Calculated properties

When ScHfAl₄ (space group F4̄3m) is calculated with MS1, the average volume per atom is 18 Å³/atom.
We ran r2SCAN+D3(BJ)-ATM on KCaBiI₆ (space group P312) (-0.8% (0001) biaxial strain) and found that its average high-frequency dielectric constant is 3.857, its n∞ (orientational average) is 1.964 and its birefringence Δn (ne − no) is -0.135.
When NaAuBaTeSe (space group P2) is calculated with DFT (PBEsol), the computed direct band gap is 2.150 eV.
When Na₃H₂At (space group I4/mmm) (+2% (001) biaxial strain, out-of-plane dimension fixed) is calculated with DFT (PBEsol), the static dielectric constant κ is 11.
We ran HSE06 hybrid DFT on Ba2CaO3 (space group Immm) (on the lattice of Ba2SrO3) and found that its average nearest-neighbor distance is 2.607 Å and its ⟨d⟩ from the Ca site to its 6 NNs is 2.593 Å.
When TeSeO₆ (space group R3̄) is calculated with DFT (PBEsol), the average volume per atom is 11 Å³/atom.
We ran TM on ZrGaTl₂ (space group I4/mmm) and found that its D(E) averaged from about 0.2 eV below to about 0.2 eV above EF is 0.329 states/eV per atom and its mean carrier speed at the Fermi energy is 7.049 10⁵ m/s.
We ran r2SCAN meta-GGA on Al₂Tl₂SSe₃ (space group P3m1) and found that its computed band-gap energy is 0.1 eV.
We ran r2SCAN meta-GGA on LiAg3 (space group Pm-3m) and found that its average volume per atom is 17 Å³/atom.
We ran WC on CdAgZn (space group P-6m2) and found that its D(E) averaged from about 0.2 eV below to about 0.2 eV above EF is 0.210 states/eV per atom and its mean carrier speed at the Fermi energy is 12.30 10⁵ m/s.
When Ba₃La₄O₉ (space group R32) is calculated with DFT (PBEsol), the θD^el is 286.5 K.
When MoIr (space group Cmmm) is calculated with r2SCAN meta-GGA, the heat of formation is -0.2 eV per atom.